At the r2SCAN+D3(BJ) level, ReWS3Te (P3m1, No. 156) shows a density of electronic states g(E) within roughly 0.2 eV on either side of the Fermi level of 0.382 states/eV per atom.
According to N12-SX, Sc3As2S (Immm, No. 71) (remark: doubtful: the average over energy may be far from the value at the Fermi level itself, and can even change the other way) has a density of electronic states g(E) within roughly 0.2 eV on either side of the Fermi level of 0.220 states/eV per atom.
At the r2SCAN+SOC level, CuRhZr4 (Cmmm, No. 65) shows a density of electronic states g(E) within roughly 0.2 eV on either side of the Fermi level of 0.540 states/eV per atom.
According to DFT-PBEsol, PdAg5 (Cmmm) (+1.6% biaxial strain in the (100) plane) has a density of electronic states g(E) within roughly 0.2 eV on either side of the Fermi level of 0.282 states/eV per atom, an E(ε) − E(0) of 2.694 meV atom⁻¹ and a mean in-plane stress σ∥ (positive = tensile) of 1.604 GPa.
According to PBEsol+SOC, PbFe3Ge2 (P-6m2, No. 187) (using the Fe3Sn2Pb cell parameters) has a density of electronic states g(E) within roughly 0.2 eV on either side of the Fermi level of 0.671 states/eV per atom, a maximum local spin moment of 2.478 μB and a largest single-atom μ_orb (magnitude) of 0.079 μB.
According to rev-vdW-DF2, Si2GeSn (Pmm2) has a density of electronic states g(E) within roughly 0.2 eV on either side of the Fermi level of 0.103 states/eV per atom.
At the r2SCAN+D3(BJ) level, TaS2 (R-3m) (-0.8% biaxial strain in the (0001) plane) shows a density of electronic states g(E) within roughly 0.2 eV on either side of the Fermi level of 0.478 states/eV per atom, a mean Fermi speed of 5.485 10⁵ m/s, an E(ε) − E(0) of 1.592 meV atom⁻¹ and a mean in-plane stress σ∥ (positive = tensile) of -1.723 GPa.
According to r2SCAN+SOC, AuCaBa2 (P4/mmm, No. 123) has a density of electronic states g(E) within roughly 0.2 eV on either side of the Fermi level of 1.018 states/eV per atom and a mean Fermi speed of 3.105 10⁵ m/s.
At the DFT (LDA) level, Ru2PtNi (Pmmm) shows a density of electronic states g(E) within roughly 0.2 eV on either side of the Fermi level of 1.427 states/eV per atom and a mean Fermi speed of 2.988 10⁵ m/s.
According to DFT-PBEsol, ZnPd6Hf (P4/mmm, No. 123) ((001) plane strained biaxially by +1.5%, remaining dimensions unchanged) has a density of electronic states g(E) within roughly 0.2 eV on either side of the Fermi level of 0.834 states/eV per atom, an E(ε) − E(0) of 8.099 meV atom⁻¹ and a mean in-plane stress σ∥ (positive = tensile) of 5.535 GPa.
According to SCAN, Ga3PdIr2 (P4/mmm, No. 123) ([100]–[001] shear strain: +3%) has a density of electronic states g(E) within roughly 0.2 eV on either side of the Fermi level of 0.215 states/eV per atom.
According to DFT-PBEsol, Zr2NbIn (P4/mmm) has a density of electronic states g(E) within roughly 0.2 eV on either side of the Fermi level of 0.979 states/eV per atom, a mean Fermi speed of 3.491 10⁵ m/s, a shear modulus (VRH average) of 45.80 GPa, a polycrystalline Young's modulus (Hill) of 121.3 GPa, an elastic stiffness constant C11 of 166.4 GPa and an elastic stiffness constant C12 of 101.2 GPa.
At the DFT-HSE06 level, AlCuCo (I4mm, No. 107) (ε_[110] = -1.2%, uniaxial) shows a density of electronic states g(E) within roughly 0.2 eV on either side of the Fermi level of 0.285 states/eV per atom and a mean Fermi speed of 7.009 10⁵ m/s.
At the optB88-vdW level, MoRuV6 (P4/mmm, No. 123) shows a density of electronic states g(E) within roughly 0.2 eV on either side of the Fermi level of 0.953 states/eV per atom.
At the DFT (LDA) level, AlZn2AuLa (Imm2, No. 44) shows a density of electronic states g(E) within roughly 0.2 eV on either side of the Fermi level of 0.631 states/eV per atom.
At the DFT-HSE06 level, MgNbTi (Imm2, No. 44) shows a density of electronic states g(E) within roughly 0.2 eV on either side of the Fermi level of 0.479 states/eV per atom and a mean Fermi speed of 4.462 10⁵ m/s.